Calculated properties

YCo2BGe (I4mm) by LDA => cell volume per atom 12.7 Å³ per atom